Density: theory against experiment

Tutton salt Rb2Mg(SO4)2·6H2O. Experiment gives 2.386 g/cm³ (monoclinic, 293 K), 2.38 g/cm³ (monoclinic Tutton's salt, single crystal) and 2.3859 g/cm³ (293 K). Calculations give 2.41 g/cm³ with r²SCAN.

GeSb2Te4 (R-3m). Experiment gives 6.467 g/cm³ (stable, layered, calculated from lattice parameters). Calculations give 6.566 g/cm³ with r²SCAN, 6.793 g/cm³ with GGA-PBEsol and 6.78 g/cm³ with HSE06+D3.

AlWO4 (C2/m). In the lab it is 7.69 g/cm³ (single crystal). Calculations give 7.69 g/cm³ with r²SCAN, 7.48 g/cm³ with GGA-PBE and 7.73 g/cm³ with HSE.

Li7Sn2 (Cmmm). Measurements give 2.99 g/cm³ (Ge2Li7 type) and 2.96 g/cm³ (orthorhombic, from lattice constants). Calculations give 2.98 g/cm³ with r²SCAN, 3.061 g/cm³ with GGA-PBEsol and 2.97 g/cm³ with GGA-PBE.

topaz (Al2SiO4F2). Measurements give 3.57 g/cm³ (topaz) and 3.58 g/cm³ (topaz). Calculations give 3.55 g/cm³ with HSE and 3.56 g/cm³ with r²SCAN.

alpha-BeBr2. Experiment gives 3.465 g/cm³ (orthorhombic, 298 K), 3.47 g/cm³ (298 K) and 3460 kg/m³, or 3.46 g/cm³ (293 K). Calculations give 3.57 g/cm³ with r2SCAN+rVV10, 3.539 g/cm³ with r2SCAN+D3(BJ) and 3.61 g/cm³ with HSE06+D3.

Rb6HgS4 (P63mc). Experiment gives 3.8 g/cm³ (hexagonal). Calculations give 3.83 g/cm³ with r2SCAN+rVV10.

2H β-GaSe. In the lab it is 5.03 g/cm³ (hexagonal). Calculations give 4.3 g/cm³ with GGA-PBE, 4.51 g/cm³ with HSE and 4.8 g/cm³ with r²SCAN.